Q: What does LAK on r2SCAN geometries give for a Ga atom (bonded to 5 O at 1.88 to 2.00 Å) in underdense amorphous InGaZnO₄ of density 5.53 g/cm³ (pristine, quenched model 3) (remark: such values missed their lab check; a learned potential made the glass; the sign means little, as η is near 1)?
A: The ⁷¹Ga quadrupole coupling constant (C_Q) is -10.5 MHz.